Simulation summary

According to scalar-relativistic r²SCAN, the Li + Mg system (two neutral atoms in free space) (for the lowest-energy unrestricted determinant found) has a spin-squared expectation value ⟨S²⟩ at 0.6 Å of 0.78, a spin-squared expectation value ⟨S²⟩ at 0.7 Å of 0.79, a spin-squared expectation value ⟨S²⟩ at 0.8 Å of 0.80, a spin-squared expectation value ⟨S²⟩ at 0.9 Å of 0.81, a spin-squared expectation value ⟨S²⟩ at 1 Å of 0.81 and a spin-squared expectation value ⟨S²⟩ at 1.1 Å of 0.81. According to rev-vdW-DF2, Zr(NEtMe)4 adsorbed on bare Ir(111) (not dissociated, surface concentration 0.63E14 cm-2) (remark: the same calculation in r2SCAN+rVV10 missed its lab check) has an E<sub>slab</sub>+ads − E<sub>slab</sub> − E<sub>ads</sub>,free of -3.27 eV.